HfO<sub>2</sub> (hafnia) in Pca2<sub>1</sub>, hafnium vacancy, charge -1, spin 1/2, about C1 symmetry, nucleus: Hf with 7 O at 2.06 to 2.39 Å, 3.23 Å from the atom with the most spin
functional: hybrid DFT (HSE06)
remark: the state is in doubt; the electron may be partly the host's own; the isotropic part lacks core polarization
A<sub>iso</sub>(¹⁷⁷Hf): -5.01 MHz
axial part (A∥ − A<sub>iso</sub>)/2 of the ¹⁷⁷Hf hyperfine tensor: -0.12 MHz